Task: estimate the optB88-vdW on rev-vdW-DF2 geometries result for an ordered monolayer of the thiol C4H10S (R-SH → RS* + H*, R = butyl, H* on a surface anion) on bare monoclinic HfO2(-111) (remark: this kind of calculation missed its lab check; at one density or more, protons moved, so the layer isn't quite the equation's product).
Answer: energetically most favourable coverage on a per-molecule basis, of 2.29 and 4.58 2.29 molecules/nm²

Q: What does rev-vdW-DF2 give for an ordered monolayer of the sulfonic acid C12H26O3S (R-SO3H → RSO3* + H*, R = dodecyl, H* on a surface anion) on bare (101)-oriented anatase TiO2 substrate (remark: this kind of calculation missed its lab check)?
A: The optimal packing density among 2.58, 3.45 and 5.17 (lowest energy per molecule) is 2.58 molecules/nm².

Q: What does r2SCAN+rVV10 on rev-vdW-DF2 geometries give for an ordered monolayer of the phosphonic acid C8H19O3P (R-PO(OH)2 → RPO3H* + H*, R = octyl, H* on a surface anion) on bare wurtzite ZnO(10-10) (remark: this kind of calculation missed its lab check; at one density or more, a proton has passed between the heads, so the equation gives their average form; at one density or more, protons moved, so the layer isn't quite the equation's product)?
A: The optimal packing density among 2.39, 2.98 and 3.98 (lowest energy per molecule) is 2.98 molecules/nm².

Q: What does optB88-vdW on rev-vdW-DF2 geometries give for an ordered monolayer of the thiol C2H6S (R-SH → RS* + H*, R = ethyl, H* on a surface anion) on (001) face of bare monoclinic WO3 (remark: this kind of calculation missed its lab check; at one density or more, protons moved, so the layer isn't quite the equation's product)?
A: The energetically most favourable coverage on a per-molecule basis, of 1.84 and 3.69 is 3.69 molecules/nm².

Task: estimate the r2SCAN+rVV10 on rev-vdW-DF2 geometries result for an ordered monolayer of the silanetriol C2H8O3Si (O-H* + R-Si(OH)3 → O-Si(OH)2R* + H2O, R = ethyl) on hydroxylated α-quartz SiO2(0001) (9.7 geminal silanols/nm²) (remark: this kind of calculation missed its lab check; the silanes aren't cross-linked).
Answer: energetically most favourable coverage on a per-molecule basis, of 3.25 and 4.87 3.25 molecules/nm²

Task: estimate the BEEF-vdW on rev-vdW-DF2 geometries result for an ordered monolayer of the thiol C8H18S (R-SH → RS* + ½ H2, R = octyl) on pristine Ir(111) (remark: this kind of calculation missed its lab check).
Answer: optimal packing density among 3.93, 4.49 and 5.24 (lowest energy per molecule) 3.93 molecules/nm²

Q: What does BEEF-vdW on rev-vdW-DF2 geometries give for an ordered monolayer of the thiol C12H23F3S (R-SH → RS* + ½ H2, R = 12,12,12-trifluorododecyl) on pristine Mo(110) (remark: this kind of calculation missed its lab check)?
A: The optimal packing density among 3.58, 4.09 and 4.77 (lowest energy per molecule) is 3.58 molecules/nm².

Task: estimate the r2SCAN+rVV10 on rev-vdW-DF2 geometries result for an ordered monolayer of the alkyne C10H18 (Si-H* + R-C≡CH → Si-CH=CHR*, R = octyl) on Si(111) with a full monolayer of atomic H in atop positions (remark: this kind of calculation missed its lab check).
Answer: optimal packing density among 3.13, 3.91 and 5.21 (lowest energy per molecule) 3.91 molecules/nm²

Q: What does BEEF-vdW on rev-vdW-DF2 geometries give for an ordered monolayer of the thiol C12H26S (R-SH → RS* + ½ H2, R = dodecyl) on bare Rh(111) (remark: this kind of calculation missed its lab check)?
A: The optimal packing density among 4.02, 4.6 and 5.36 (lowest energy per molecule) is 5.36 molecules/nm².

Q: What does BEEF-vdW on rev-vdW-DF2 geometries give for an ordered monolayer of the carboxylic acid C11H5F17O2 (R-COOH → RCOO* + H*, R = 1H,1H,2H,2H-perfluorodecyl, H* on a surface anion) on bare α-Al2O3(0001) (remark: this kind of calculation missed its lab check; at one density or more, includes a rearrangement of the surface; at one density or more, a surface atom has sunk, which raises the work function, and another form may be as low)?
A: The optimal packing density among 2.04, 2.56 and 3.41 (lowest energy per molecule) is 2.04 molecules/nm².

Q: What does rev-vdW-DF2 give for an ordered monolayer of the alkyne C20H38 (R-C≡CH → RCC* + ½ H2, R = octadecyl) on pristine W(110) (remark: this kind of calculation missed its lab check)?
A: The optimal packing density among 3.54, 4.04 and 4.72 (lowest energy per molecule) is 3.54 molecules/nm².

Task: estimate the BEEF-vdW on rev-vdW-DF2 geometries result for an ordered monolayer of the carboxylic acid C9H18O2 (R-COOH → RCOO* + ½ H2, R = octyl) on bare Cu(100) (remark: this kind of calculation missed its lab check).
Answer: optimal packing density among 3.94, 4.51 and 5.26 (lowest energy per molecule) 4.51 molecules/nm²

Task: estimate the r2SCAN+rVV10 on rev-vdW-DF2 geometries result for an ordered monolayer of the alcohol C4H10O (R-OH → RO* + H*, R = butyl, H* on a surface anion) on clean Cu2O(111) (remark: this kind of calculation missed its lab check; a non-stoichiometric surface may be more stable; at one density or more, not every molecule is bonded to the surface; at one density or more, protons moved, so the layer isn't quite the equation's product; at one density or more, includes a rearrangement of the surface).
Answer: energetically most favourable coverage on a per-molecule basis, of 3.23 and 4.84 3.23 molecules/nm²

Q: What does BEEF-vdW on rev-vdW-DF2 geometries give for an ordered monolayer of the thiol C12H10S (R-SH → RS* + ½ H2, R = biphenyl-4-yl) on bare Pt(111) (remark: this kind of calculation missed its lab check)?
A: The optimal packing density among 3.75, 4.28 and 5 (lowest energy per molecule) is 3.75 molecules/nm².

Q: What does rev-vdW-DF2 give for an ordered monolayer of the carboxylic acid C5H10O2 (R-COOH → RCOO* + ½ H2, R = butyl) on pristine Au(111) (remark: this kind of calculation missed its lab check; without the herringbone reconstruction)?
A: The optimal packing density among 3.92, 4.58 and 5.49 (lowest energy per molecule) is 3.92 molecules/nm².

Task: estimate the rev-vdW-DF2 result for an ordered monolayer of the sulfonic acid C4H10O3S (R-SO3H → RSO3* + ½ H2, R = butyl) on pristine Ru(0001) (remark: this kind of calculation missed its lab check).
Answer: optimal packing density among 3.17, 3.97 and 4.54 (lowest energy per molecule) 4.54 molecules/nm²

Task: estimate the r2SCAN+rVV10 on rev-vdW-DF2 geometries result for an ordered monolayer of the carboxylic acid C19H38O2 (R-COOH → RCOO* + H*, R = octadecyl, H* on a surface anion) on bare monoclinic ZrO2(-111) (remark: this kind of calculation missed its lab check).
Answer: energetically most favourable coverage on a per-molecule basis, of 2.25 and 4.51 2.25 molecules/nm²

Q: What does optB88-vdW on rev-vdW-DF2 geometries give for an ordered monolayer of the alkyne C6H10 (R-C≡CH → RCC* + ½ H2, R = butyl) on bare Co(0001) (remark: this kind of calculation missed its lab check)?
A: The optimal packing density among 3.81, 4.76 and 5.44 (lowest energy per molecule) is 4.76 molecules/nm².

Q: What does BEEF-vdW on rev-vdW-DF2 geometries give for an ordered monolayer of the thiol C2H6S (R-SH → RS* + ½ H2, R = ethyl) on clean TiN(100) (remark: this kind of calculation missed its lab check)?
A: The optimal packing density among 3.2, 3.74 and 4.48 (lowest energy per molecule) is 4.48 molecules/nm².

Q: What does rev-vdW-DF2 give for an ordered monolayer of the aminosilane C22H49NSi (O-H* + R-SiMe2(NMe2) → O-SiMe2R* + HNMe2, R = octadecyl) on 4H-SiC(0001), with one OH on each top Si atom (remark: this kind of calculation missed its lab check; on the hexagonally stacked one of this polytype's two terraces)?
A: The optimal packing density among 2.04, 2.44 and 3.05 (lowest energy per molecule) is 2.04 molecules/nm².